First-principles data

r2SCAN+rVV10 gives a substrate-free Hf₀.₅Zr₀.₅O₂ film with a thickness of 5 cation layers, cut parallel to the (111) plane of the polar Pca21 crystal (polar axis c, Hf and Zr in alternate planes, with 1 H2O taken up on each face and 1 × (H⁺ taken off on the positive face and H⁺ added on the negative face) per 45 Å² cell) (remark: not checked against measurements) a ⟨dM–O⟩ for μ_3-O at the negative polar surface of 2.14 angstrom, a mean Bader charge qB of oxygen with 3 cation neighbours at the negatively polarised face of -1.33 e, a ⟨dM–O⟩ for μ_4-O at the negative polar surface of 2.18 angstrom, a mean Bader charge qB of oxygen with 4 cation neighbours at the negatively polarised face of -1.35 e, a ⟨d(M–OH)⟩ for OH bound to 1 cation on the P− face of 2.07 angstrom and an average Bader charge qB of OH attached to 1 cation on the negatively polarised face of -0.68 e.
r2SCAN+rVV10 gives a substrate-free film comprising 5 (111) cation planes of the cubic HfO₂ crystal (P-43m) (in-plane lattice relaxed, with areas as cut, bare, held to its symmetry) (remark: not checked against measurements; keeps its phase only while its symmetry is held) a mean M–(μ_3-O) bond distance on the face with the lower vacuum energy level of 2.17 angstrom, an average net charge from Bader partitioning for oxygen bonded to 3 cations at the surface with the lower vacuum energy level of -1.34 e, a mean M–(μ_4-O) bond distance on the face with the lower vacuum energy level of 2.19 angstrom and an average net charge from Bader partitioning for oxygen bonded to 4 cations at the surface with the lower vacuum energy level of -1.35 e.
r2SCAN+rVV10 gives a substrate-free ZrO₂ film with a thickness of 5 cation layers, cut parallel to the (111) plane of the polar Pca21 crystal (polar axis c, in-plane lattice relaxed, with areas as cut, with 1 × (OH⁻ added on the positive face and H⁺ added on the negative face) per 46 Å² cell) (remark: not checked against measurements) an average bond length d_avg of O coordinated to 3 metal atoms at the surface with positive polarization charge of 2.18 angstrom, an average Bader charge of 3-fold coordinated O on the positive polar surface of -1.32 e, an average bond length d_avg of O coordinated to 4 metal atoms at the surface with positive polarization charge of 2.18 angstrom, an average Bader charge of 4-fold coordinated O on the positive polar surface of -1.35 e, an average bond length of OH coordinated to 2 cations on the positively polarized surface of 2.23 angstrom and a mean atoms-in-molecules (AIM) charge of OH shared by 2 cations on the positively poled face of -0.70 e.
r2SCAN+rVV10 predicts that a freestanding (111)-oriented cubic fluorite CeO₂ (Fm-3m) film 5 cation layers thick (with 3 H2O taken up on each face per 51 Å² cell) (remark: not checked against measurements; sensitive to the arrangement of H) has a mean M–(μ_3-O) bond distance on the face with the higher vacuum energy level of 2.29 angstrom, an average Bader charge of O bonded to 3 cations at the surface with the higher vacuum level of -1.16 e, a mean M–(μ_4-O) bond distance on the face with the higher vacuum energy level of 2.35 angstrom, an average Bader charge of O bonded to 4 cations at the surface with the higher vacuum level of -1.18 e, a mean bond length of OH with 1 nearest-neighbour cation at the face of higher vacuum energy of 2.36 angstrom and an average OH Bader charge on the termination with the higher vacuum level (species bound to 1 cation) of -0.68 e.
r2SCAN+rVV10 predicts that a free-standing (0001) film of 6 cation layers cut from hexagonal (P-3m1) La2O3 (indexed on a 3.9 × 3.9 × 6.1 Å cell, bare) (remark: not checked against measurements) has an average bond length of 3-fold coordinated surface O of 2.35 angstrom and an avg. Bader charge of surface O (CN = 3) of -1.37 e.
r2SCAN+rVV10 predicts that an isolated slab of 6 cation layers cleaved from bulk α-Al₂O₃ (corundum, R-3c) along the (0001) plane (indexed on a 4.8 × 4.8 × 13.0 Å cell, bare) (remark: not checked against measurements) has an average bond length of 3-fold coordinated surface O of 1.79 angstrom and an avg. Bader charge of surface O (CN = 3) of -1.65 e.